DFT results

MACE-MPA-0 (machine-learned potential) predicts that K₆OSeS in P3̄m1 ((2,2) superlattice) has an elastic constant C44 of 13.47 GPa, a Poisson's ratio (Voigt–Reuss–Hill average) of 0.249, a longitudinal sound speed in the polycrystalline material of 3.989 km s⁻¹, a transverse acoustic velocity v_T in polycrystalline form of 2.307 km s⁻¹ and a θ_D from the mean sound velocity of 249.5 K.
MACE-MPA-0 (machine-learned potential) gives AgCuPd₄Fe₂ in P4/mmm ((1,1) superlattice) an elastic constant C44 of 74.12 GPa, a Poisson's ratio (Voigt–Reuss–Hill average) of 0.339, a longitudinal sound speed in the polycrystalline material of 4.591 km s⁻¹, a transverse acoustic velocity v_T in polycrystalline form of 2.267 km s⁻¹ and a θ_D from the mean sound velocity of 309.9 K.
EAM (force field) gives Pd4CoNi in P4/nmm an elastic constant C44 of 82.41 GPa, a highest Gamma-point phonon wavenumber of the calculated cell of 248.8 cm^-1, a Poisson's ratio (Voigt–Reuss–Hill average) of 0.362, a longitudinal sound speed in the polycrystalline material of 4.837 km s⁻¹, a transverse acoustic velocity v_T in polycrystalline form of 2.248 km s⁻¹ and a θ_D from the mean sound velocity of 315.0 K.
r2SCAN predicts that Au₂KFrTe₂ in P3̄m1 has an elastic constant C44 of 11.77 GPa, a Poisson's ratio (Voigt–Reuss–Hill average) of 0.300, a longitudinal sound speed in the polycrystalline material of 2.617 km s⁻¹, a transverse acoustic velocity v_T in polycrystalline form of 1.397 km s⁻¹ and a θ_D from the mean sound velocity of 142.5 K.
PET-OMAD-S (machine-learned potential) predicts that BiK₂RbCs₃As in P3m1 ((1,1) superlattice) has an elastic constant C44 of 5.55 GPa, a highest Gamma-point phonon wavenumber of the calculated cell of 126.6 cm^-1, a Poisson's ratio (Voigt–Reuss–Hill average) of 0.263, a longitudinal sound speed in the polycrystalline material of 2.203 km s⁻¹, a transverse acoustic velocity v_T in polycrystalline form of 1.249 km s⁻¹ and a θ_D from the mean sound velocity of 115.5 K.
PET-OMat-S (machine-learned potential) gives GaCuCoRu in P4mm an elastic constant C44 of 115.5 GPa, a highest Gamma-point phonon wavenumber of the calculated cell of 239.5 cm^-1 and a Poisson's ratio (Voigt–Reuss–Hill average) of 0.346.
MACE-MPA-0 (machine-learned potential) predicts that AlZnAuCuSc₄ in R3̄m ((2,2) superlattice) has an elastic constant C44 of 36.05 GPa, a Poisson's ratio (Voigt–Reuss–Hill average) of 0.275, a longitudinal sound speed in the polycrystalline material of 4.695 km s⁻¹, a transverse acoustic velocity v_T in polycrystalline form of 2.614 km s⁻¹ and a θ_D from the mean sound velocity of 325.5 K.
SevenNet-0 (machine-learned potential) gives GaAlZnCoSc₄ in R3̄m ((2,2) superlattice) an elastic constant C44 of 17.33 GPa, a Poisson's ratio (Voigt–Reuss–Hill average) of 0.384, a longitudinal sound speed in the polycrystalline material of 4.743 km s⁻¹, a transverse acoustic velocity v_T in polycrystalline form of 2.060 km s⁻¹ and a θ_D from the mean sound velocity of 264.1 K.
PET-MAD-S 1.6 (machine-learned potential) gives In4SeS in R-3m (2 + 2 superlattice) an elastic constant C44 of 23.99 GPa, a Poisson's ratio (Voigt–Reuss–Hill average) of 0.237, a longitudinal sound speed in the polycrystalline material of 2.820 km s⁻¹, a transverse acoustic velocity v_T in polycrystalline form of 1.656 km s⁻¹ and a θ_D from the mean sound velocity of 182.4 K.
PET-OMat-S (machine-learned potential) gives Ni₄Co₂MoMn in P4/mmm ((1,1) superlattice) an elastic constant C44 of 135.8 GPa, a Poisson's ratio (Voigt–Reuss–Hill average) of 0.272, a longitudinal sound speed in the polycrystalline material of 5.981 km s⁻¹, a transverse acoustic velocity v_T in polycrystalline form of 3.349 km s⁻¹ and a θ_D from the mean sound velocity of 491.8 K.
PET-OMat-S (machine-learned potential) predicts that Ni₂CoFe in P4/mmm has an elastic constant C44 of 131.9 GPa, a highest Gamma-point phonon wavenumber of the calculated cell of 277.5 cm^-1 and a Poisson's ratio (Voigt–Reuss–Hill average) of 0.290.
PET-MAD-S 1.6 (machine-learned potential) predicts that ScSeF in P4/nmm has an elastic constant C44 of 40.84 GPa, a highest Gamma-point phonon wavenumber of the calculated cell of 349.1 cm^-1, a Poisson's ratio (Voigt–Reuss–Hill average) of 0.313, a longitudinal sound speed in the polycrystalline material of 5.615 km s⁻¹, a transverse acoustic velocity v_T in polycrystalline form of 2.932 km s⁻¹ and a θ_D from the mean sound velocity of 394.1 K.